Simulation summary

Compound & Symmetry & System & Functional & Remark & Result & measured \\
\hline
cubic perovskite cesium tin bromide & - & under biaxial strain of +1% in the (110) plane & r2SCAN & doubtful: the result may have an error that comes from the set-up or the analysis & electron effective mass 0.14 m₀ & - \\
K₂NiF₄ (potassium tetrafluoronickelate(II)) & I4/mmm, no. 139 & +4.5% shear, axes [100] and [001] & PBE+U & - & calculated Eg 5.3 eV & - \\
Li4SrSe2I2 & P4/mmm & - & LDA (VWN) & - & electron effective mass 0.55 m₀ & - \\
ordered W₀.₅Mo₀.₅Al₅ & P312, no. 149 & - & PBEsol & - & DOS within ~0.4 eV of EF 0.191 states/eV per atom & - \\
CdO₂Sn & P4/nmm, no. 129 & - & rev-vdW-DF2 & - & calculated minimum direct energy gap 1.314 eV & - \\
Sc2HfNbAg4 & Pmm2 & - & PBEsol & - & crystal density 8.998 g/cm³; mean nearest-neighbor separation 2.877 Å; cell parameter a 2.993 Å; unit cell dimension b 4.791 Å; unit-cell parameter c 10.20 Å; average Hf-site bond length (12 nearest neighbors) 2.986 Å & - \\
Ge (germanium) & C2/m, no. 12 & - & PBE & - & calculated Eg 0.0 eV & - \\
Ba₄O₁₂SnZr₃ & Im3̄m, no. 229 & - & PBE & - & volume per atom 15 Å^3/atom & - \\
Sc2CoGe2 & C2/m & - & PBE & - & enthalpy of formation -0.8 eV per atom & - \\
ordered Sn₀.₂Si₀.₈ & R3̄m, no. 166 & - & HSE03 & doubtful: the step to a band edge, which was taken from another method's bands, may not hold here & calculated minimum direct energy gap 0.708 eV & - \\
SiGe & P63/mmc & - & PBEsol & - & bulk elastic modulus 82 GPa & - \\
Co₄Mn₅Pt & P4/mmm, no. 123 & - & PET-OMat-S (machine-learned potential) & - & c44 108.3 GPa; isotropic Poisson ratio (VRH) 0.320; vL (polycrystal) 5.677 km/s; polycrystalline shear wave velocity 2.923 km/s; θD from elastic constants 421.7 K & - \\
CuO (cupric oxide) & P4₂/mmc, no. 131 & under biaxial strain of +0.5% in the (001) plane & LDA & - & DOS within ~0.2 eV of EF 0.554 states/eV per atom; average Fermi velocity 3.003 10⁵ m/s; energy difference ΔE with respect to the unstrained lattice 0.207 meV per atom; mean biaxial stress (tension positive) 1.050 GPa & - \\
AlGa₂In₂Sb₅ & Imm2, no. 44 & under biaxial strain of +1.5% in the (001) plane & PBE+D3(BJ) & - & volume per atom 32 Å^3/atom & - \\
AgCo & P6̄m2, no. 187 & - & r2SCAN & - & volume per atom 14 Å^3/atom & - \\
MgCd5Se3Te3 & P3m1 & -1% uniaxial strain along [0001] & PBEsol & - & cell parameter a 4.455 Å; unit-cell parameter c 21.54 Å; crystal density 5.409 g/cm³; mean nearest-neighbor separation 2.691 Å; minimum first-shell distance around Se 2.624 Å; longest Se–neighbour distance in the first coordination sphere 2.680 Å & - \\
In2SeS & - & sheet & PBEsol & doubtful & ionisation energy 6.3 eV & - \\
BrCl₂Cs₃IK & P4/mmm, no. 123 & - & LDA & - & enthalpy of formation -2.2 eV per atom & - \\
TiNb3Ru6Al2 & P-3m1 & - & r2SCAN & - & volume per atom 15 Å^3/atom & - \\
Zr2VSe3Te3 & P3m1 & - & PBE & - & DOS within ~0.2 eV of EF 0.467 states/eV per atom; spin polarization P close to the Fermi level 44.72 %; maximum site-projected spin moment 1.776 Bohr magnetons & - \\
K2CdH2Br2 & P4/mmm & - & rSCAN & - & calculated Eg 0.7 eV & - \\
Ti & Fm-3m & - & PET-OMat-S (machine-learned potential) & - & bulk elastic modulus 86 GPa & Ti (hcp, P63/mmc): bulk modulus 107 GPa (polycrystal) \\
C₄Mo₃Si & P4̄3m, no. 215 & - & TPSS & - & DOS within ~0.2 eV of EF 0.682 states/eV per atom & - \\
TiPtS2Se2 & P2/m & - & PBE+D3(BJ) & - & lowest optical phonon frequency at Γ (imaginary shown as negative) -200.3 cm-1 & - \\
FeNi & Pm3̄m, no. 221 & - & PBEsol & - & crystal density 8.604 g/cm³; mean nearest-neighbor separation 2.431 Å; cell parameter a 2.807 Å; minimum pair distance r_min around Ni sites 2.431 Å & FeNi (tetrataenite, P4/mmm): density 8.275 g/cm³ (calculated from cell) \\
CuOSY & Pmm2, no. 25 & under biaxial strain of +2.4% in the (001) plane & PBEsol & - & longest S–neighbour distance in the first coordination sphere 2.369 Å & - \\
Ga₃InSe₃Te & P3m1, no. 156 & under uniaxial strain of +2% in the [112̄0] direction & B3LYP & doubtful: the step to a band edge, which was taken from another method's bands, may not hold here & calculated minimum direct energy gap 0.806 eV & - \\
B₄InZn & Pmmm, no. 47 & - & optB88-vdW & - & DOS within ~0.2 eV of EF 0.211 states/eV per atom & - \\
NaSe₂V & R3̄m, no. 166 & - & LDA & - & DOS within ~0.2 eV of EF 1.106 states/eV per atom; average Fermi velocity 0.902 10⁵ m/s; spin polarization P close to the Fermi level 99.63 %; maximum site-projected spin moment 1.825 Bohr magnetons & - \\
O₉Pb₃Ti₂Zr & P4mm, no. 99 & under biaxial strain of +1.5% in the (001) plane & PBE+U & - & calculated Eg 2.3 eV & - \\
LiPF₆ (lithium hexafluorophosphate) & R3̄, no. 148 & under biaxial strain of +3% in the (0001) plane & GW (G₀W₀@PBEsol) & - & calculated Eg 12.6 eV & - \\
half-Heusler TaFeSb & F-43m & -1.5% uniaxial strain along [110] & PBE & - & volume per atom 17 Å^3/atom & - \\